Simulation summary

C18H12Br4 (P-1) was studied in r²SCAN+D3(BJ) (remark: doubtful), where its me* equals 0.63 mₑ.

Within DFT-LDA, dry ice (CO2) (+3% uniaxial strain along [110]) is found to have a me* of 1.59 mₑ.

Li2PbF6 (P-31m) was studied in PBEsol+SOC, where its me* equals 0.83 mₑ.

Within DFT (PBEsol), SrTiIrGa (F-43m) (remark: doubtful) is found to have a me* of 0.92 mₑ.

LaAgOSe (P4/nmm) was studied in r2SCAN meta-GGA, where its me* equals 0.29 mₑ.

W2Mo2Se3Te5 (P3m1) (-4.5% biaxial strain in the (0001) plane, other dimensions held) was studied in r²SCAN+rVV10, where its me* equals 0.41 mₑ.

In3Al3P2As4 (P3m1) was studied in DFT (PBEsol), where its me* equals 0.06 mₑ.

GaSe2 (P1) was studied in r2SCAN meta-GGA, where its me* equals 0.24 mₑ.

MgMnTeO6 (P312) (at 4 GPa) was studied in DFT (PBEsol) (remark: not the ground state), where its me* equals 0.83 mₑ.

Within HSE06+D3(BJ), XeF4 (I4/m) (at 4 GPa) is found to have a me* of 1.66 mₑ.

Within rVV10, C4H10F4GeS2 (P2_1/c) (at 3 GPa) (remark: doubtful: two programs disagree under rVV10) is found to have a me* of 3.57 mₑ.

B2S2O9 (C2) (+1.5% biaxial strain in the (001) plane) was studied in r²SCAN+D3(BJ), where its me* equals 0.64 mₑ.

Na2TiWN4 (I-4) was studied in MS-PBEl (remark: doubtful), where its me* equals 1.10 mₑ.

Within DFT (PBEsol), CsHI2 (I4/mcm) (-1.5% uniaxial strain along [100]) is found to have a me* of 0.71 mₑ.

titanite-type CaGe2O5 (C2/c) (+1.2% biaxial strain in the (100) plane) was studied in DFT (PBEsol), where its me* equals 0.33 mₑ.

Within rev-vdW-DF2, SeO2 (C2/c) (remark: doubtful: it relaxed to a cell whose proportions differ from the given one's by over 8%) is found to have a me* of 0.65 mₑ.

Within HSE06 hybrid DFT, Cs4Au2AsP (Amm2) (-1.6% uniaxial strain along [100]) (remark: doubtful) is found to have a me* of 0.41 mₑ.

Sn5Ge3O8 (P4mm) (-0.75% biaxial strain in the (001) plane) was studied in rev-vdW-DF2, where its me* equals 0.28 mₑ.

MnN2O2 (P-3m1) was studied in rev-vdW-DF2 (remark: doubtful), where its me* equals 1.34 mₑ.

InBiSe2 (R3m) (+1% uniaxial strain along [1-100]) was studied in rSCAN, where its me* equals 0.22 mₑ.

K6Na6BiSb3 (Cm) was studied in DFT (PBEsol) (remark: doubtful: the gap is so narrow that the bands may be inverted), where its me* equals 0.07 mₑ.

Within HSE06+D3(BJ), C10H6Ga2F4N4 (C2/m) (-1.5% uniaxial strain along [001]) (remark: doubtful) is found to have a me* of 3.47 mₑ.

C6H7NS3 (P2_1/m) was studied in rVV10, where its me* equals 1.75 mₑ.

YAlCl6 (C2) (+2% biaxial strain in the (001) plane) was studied in rev-vdW-DF2 (remark: doubtful: two programs disagree under rev-vdW-DF2), where its me* equals 1.16 mₑ.

Within r2SCAN meta-GGA, Ca3STe2 (P-3m1) is found to have a me* of 0.39 mₑ.

Within HSE06+D3, C16H48Ge4In2P2 (P-1) is found to have a me* of 0.50 mₑ.

Within DFT (PBEsol), Cd4ZnS5 (R3m) is found to have a me* of 0.12 mₑ.

Within r2SCAN meta-GGA, K3SiH7 (P4/mbm) (remark: doubtful) is found to have a me* of 1.09 mₑ.

C3H3N7O3 (P-1) was studied in HSE06+D3, where its me* equals 7.77 mₑ.

Within r2SCAN meta-GGA, MgPbP2 (I-42d) (+2.4% uniaxial strain along [001]) is found to have a me* of 0.09 mₑ.

Within HSE12, Zn4AtI7 (Cm) (remark: doubtful) is found to have a me* of 0.38 mₑ.

Ge3Bi2Te6 (R-3m) was studied in r²SCAN+rVV10, where its me* equals 0.11 mₑ.